Computed values

M-phase (P21/c) ZrO2 (010) film with 6 layers of metal ions and vacuum on both sides, surface loading of 2 H2O for every 27 Å² of each face by r2SCAN+rVV10 (remark: not checked against measurements) -> surface stress σs parallel to the 5.13 Å side of the cell (+ tensile, − compressive) 0.10 N/m, in-plane surface stress normal to the 5.13 Å lattice vector (positive = tensile) -1.24 N/m, unsigned shear surface stress along the cell's 5.13 Å side 0.46 N/m